DFT results

When a C atom (in C4H13N2Si; bonded to 3 H and N; one of 4 alike) of the adsorbed product of the step SiH(NMe2)3 → SiH(NMe2)2* + NMe2* on clean m-HfO2(-111) (surface coverage 0.76 nm⁻²) is calculated with r2SCAN+rVV10 (remark: the product may have lower forms), the shortest bond length C-H is 1.09 Å, the longest bond length C-H is 1.10 Å, the bond length C-N is 1.47 Å and the height above the adsorbate-free surface's top heavy atom is 1.9 Å.
When a C atom (in C9H17HfN2; bonded to 3 H and N; one of 4 alike) of reacted HfCp(NMe2)3 (split into C9H17HfN2 (on Ge) and C2H6N (on Si)) on bare Si0.5Ge0.5(100) in the p(2×2) buckled-dimer reconstruction (surface coverage 0.82 nm⁻²) is calculated with r2SCAN+rVV10 (remark: one random arrangement of the alloy; other products may be lower), the shortest bond length C-H is 1.09 Å, the longest bond length C-H is 1.10 Å, the bond length C-N is 1.44 Å and the height above the adsorbate-free surface's top heavy atom is 4.7 Å.
We ran r2SCAN+rVV10 on a C atom (in C4H12NSi; bonded to 3 H and Si, and to Ta of the surface) of reacted SiMe3(NMe2) (split into C4H12NSi (on Ta), CH2 (on Ta) and H (on Ta)) on bare θ-TaN(0001), ending in Ta (coverage 1.12 per nm²) (remark: the surface is metastable, as it has a lower form; other products may be lower) and found that its shortest bond length C-H is 1.09 Å, its longest bond length C-H is 1.13 Å, its bond length C-Si is 1.91 Å, its bond length C-Ta (to the surface) is 2.66 Å and its height above the adsorbate-free surface's top heavy atom is 2.7 Å.
We ran r2SCAN+rVV10 on a C atom (in C4H13AlNO; bonded to 2 H, N and C) of the adsorbed product of the step O-AlH2(NEtMe2)* + H2O → O-AlH(OH)(NEtMe2)* + H2 (earlier: AlH3(NEtMe2) binds at O-H and loses H as H2) on hydroxylated α-Al2O3(0001) (15.3 bridging OH/nm²) (surface coverage 0.73 nm⁻²) (remark: the product may have lower forms) and found that its shortest bond length C-H is 1.09 Å, its longest bond length C-H is 1.10 Å, its bond length C-N is 1.49 Å, its bond length C-C is 1.52 Å and its height above the adsorbate-free surface's top heavy atom is 2.9 Å.